We ran LDA on GeSi9 (space group I-4m2) and found that its E_form is 0.0 eV atom⁻¹.
Measurements on NaF (Fm-3m) find a formation enthalpy of -136 kcal/mol (rock-salt). We ran rSCAN on rock-salt NaF and found that its E_form is -2.9 eV atom⁻¹.
When indium gallium selenide (InGaSe2) (space group I222, no. 23) is calculated with LDA (remark: doubtful: it includes the strain energy of another functional's geometry), the E_form is -0.4 eV atom⁻¹.
When Sn4C3Ge (space group P-43m, no. 215) is calculated with r²SCAN+rVV10 (remark: doubtful: it includes the strain energy of another functional's geometry), the E_form is 0.7 eV atom⁻¹.